DFT results

Crystal	Symmetry	Functional	ΔE$_f$ [eV atom⁻¹]
MgBe$_2$Se$_3$	Cmc2$_1$, no. 36	r2SCAN	-1.08